DFT results

Formula & Symmetry & Case & Functional & Calculated difference between the minimum direct gap and the fundamental band gap of the freestanding monolayer [eV] & Depth of the highest occupied state below the vacuum level in an isolated layer [eV] & Vacuum-level shift from one side of a freestanding layer to the other [eV] & Calculated ΔE$_g$ (free-standing 1L − bulk) [eV] & net magnetic moment per unit area of a freestanding monolayer [μB per nm²] \\
\hline
trigonal thallium(I) oxide (Tl$_2$O) & No. 164 & - & vdW-DF-cx & 0.00 & 4.93 & 0.00 & 0.55 & 0 \\
YOCl & R-3m & - & optB86b-vdW & 0.36 & 8.07 & 0.00 & 0.12 & 0 \\
trigonal Br$_3$LiMg$_3$S$_2$ & No. 156 & - & r²SCAN+rVV10 & 0.61 & 6.46 & 2.74 & -0.89 & 0 \\
Sc2CI2 & R-3m & - & r²SCAN+rVV10 & 1.05 & 4.88 & 0.00 & 0.05 & 0 \\
trigonal Br$_2$GeLa$_2$ & No. 164 & - & r²SCAN+rVV10 & 0.04 & 4.90 & 0.00 & 0.09 & 0 \\
rhombohedral Br$_2$La$_2$Sn & No. 166 & - & r²SCAN+rVV10 & 0.20 & 4.33 & 0.00 & 0.08 & 0 \\
CaHgI3 & P-31m & - & r²SCAN+rVV10 & 0.07 & 5.64 & 0.00 & 0.28 & 0 \\
orthorhombic gallium oxychloride (GaOCl) & No. 29 & orbitals: Cl Ga O & r²SCAN+D4 & 0.00 & 8.44 & 0.00 & 0.26 & 0 \\